First-principles data

| Formula | Symmetry | System | Method | Remark | Result | expt. |
|---|---|---|---|---|---|---|
| ordered Ta0.75Nb0.25 | Fm-3m | - | r2SCAN | - | a 6.614 Å | - |
| ordered In0.5Al0.5P(100) slab | P-4m2 | film thickness 18.0 Å | optB86b-vdW | - | ionization potential 5.43 eV | - |
| GeSb2Se2Te2 | R3m | 2D sheet, 1-layer slab | LDA | doubtful | ionization potential 5.34 eV | - |
| PtPdSi2 | Pmn21 | - | PET-MAD-S 1.6 (machine-learned potential) | - | ΔHf -0.62 eV/atom | - |
| ordered Hf0.4Ti0.6N | I4/mmm | - | PW91 | - | DOS within ~0.4 eV of EF 0.374 states/eV per atom | - |
| RuIr3O8 | Cmmm | point defect Ta_Ir (site 1 of 2), substituted fraction x = 1/6 | MACE-MPA-0 (machine-learned potential) | - | substitution energy E_sub -5.80 eV | - |
| GeBi2Sb2Te7 | P3m1 | neutral point defect Sb_Bi (site 1 of 2), 36-atom supercell, elemental reference states | LDA | - | formation energy 0.19 eV | - |
| Co3Si(0001) slab | P6_3/mmc | film thickness 3.9 Å | PET-MAD-S 1.6 (machine-learned potential) | - | surface energy per unit area 2.42 J/m² | - |
| ordered Hf0.5Ti0.5N(110) slab | P4/mmm | film thickness 8.8 Å | PBEsol | doubtful: it includes the strain energy of another functional's geometry | surface energy per unit area 1.69 J/m² | - |
| CaF2-type nickel disilicide(111) slab | - | film thickness 12.4 Å | r2SCAN | - | DOS within ~0.2 eV of EF 0.283 states/eV per atom | - |
| CeFeCoP2 | I-4m2 | - | PBE | - | a 3.721 Å; lattice constant c 10.85 Å; calculated density 7.008 g/cm^3; average nearest-neighbor distance 2.370 Å; shortest interatomic contact 2.201 Å | - |
| Ti4PdPt3Sn2Si2 | Cmm2 | - | rVV10 | doubtful: it includes the strain energy of another functional's geometry | ΔHf -0.69 eV/atom | - |
| ordered Ge0.5Si0.5C | P-6m2 | point defect Bi_Ge, substituted fraction x = 1/9 | r2SCAN | - | total magnetization of the cell 1 Bohr magnetons; maximum spin magnetic moment on a single atom 0.106 Bohr magnetons | - |
| CuIn2Al3O8 | P1 | Ga substituting for In (site 2 of 2), 1 in 4 | RPBE | doubtful: it includes the strain energy of another functional's geometry | substitution energy E_sub -0.60 eV | - |
| CdHgS2 | R3m | neutral S vacancy (next to 1 Cd and 3 Hg), 28-atom cell, from the pure elements | PBEsol | - | formation energy 1.70 eV | - |
| Co3PtSi4 | R3 | - | PBE | - | a 6.410 Å; lattice constant c 7.956 Å; calculated density 8.521 g/cm^3; average nearest-neighbor distance 2.363 Å; mean nearest-neighbour (NN) distance of platinum for a coordination number of 13 2.637 Å | - |
| Zn5S2Se2Te | R3m | (11-20) surface, 7.9 Å film | PBEsol | - | electron affinity χ 3.61 eV | - |
| ordered Cs0.75Rb0.25F | Pm-3m | - | PBEsol | - | static k value 11.2 | - |
| ordered Mg0.5Zn0.5O | Pmn2_1 | neutral point defect Zn_Mg, 32-atom supercell, elemental reference states | MACE-MPA-0 (machine-learned potential) | - | formation energy 2.38 eV | - |
| 4H-carborundum(10-10) slab | - | 5.3 Å slab, dangling bonds saturated with H | HSE06@PBE | - | electron affinity χ 1.52 eV | - |
| AuCrS2 | R-3m | neutral point defect Cr_Au, 32-atom supercell, elemental reference states | LAK | doubtful: it includes the strain energy of another functional's geometry | formation energy 0.52 eV | - |
| ordered MoS0.5Se1.5 | P-3m1 | neutral point defect V_S, 36-atom supercell, elemental reference states | PBE+D3(BJ) | - | formation energy 3.50 eV | - |
| Zr2Sn2S7Se | Cm | neutral point defect Sn_S (site 2 of 5), 24-atom supercell, elemental reference states | r2SCAN+D3(BJ)-ATM | - | formation energy 1.46 eV | - |
| NbMo2 | - | film, in (10-10) orientation,, approximately 12 Å thick, {211} in cubic notation, with tungsten replacing the outermost molybdenum | PBEsol | - | average nearest-neighbor distance 2.623 Å; z_max − z_min of the atomic positions 9.966 Å; dNN between a substituted site and the rest of the film 2.515 Å | - |
| 4H-SrMnO3 | P63/mmc | - | PBE | not the ground state | maximum spin magnetic moment on a single atom 2.675 Bohr magnetons | SrMnO3 (cubic perovskite, Pm-3m): ordered moment = 2.6 μB (for Mn) |
| Al4GeO8 | C2/m | neutral point defect V_Al (4-fold site), 26-atom supercell, elemental reference states | LDA | doubtful: it includes the strain energy of another functional's geometry | formation energy 13.16 eV | - |
| Ge3STe2 | Cm | - | SevenNet-l3i5 (machine-learned potential) | - | ΔHf -0.13 eV/atom | - |
| MnFe2Ni3 | P2/m | - | PBEsol | - | DOS within ~0.2 eV of EF 0.947 states/eV per atom; DOS spin polarization near EF 16.24 %; maximum spin magnetic moment on a single atom 2.516 Bohr magnetons | - |
| Pt2Mo-type MoNi2 | Immm | (110) surface, 8.4 Å film | PBEsol | - | calculated Eg 0.00 eV | - |
| MgZnSSe | P3m1 | (11-20) surface, 10.0 Å film | r2SCAN | - | average nearest-neighbor distance 2.378 Å; separation of the film's two opposite outermost atomic planes 8.750 Å; shortest interatomic contact 2.240 Å | - |
| Ga4N3As | Cm | - | PBE | - | DOS within ~0.4 eV of EF 0.067 states/eV per atom | - |
| Sn4Se3S5 | Cm | sheet, 2 layers | HSE06@PBE | doubtful | ionization potential 6.75 eV | - |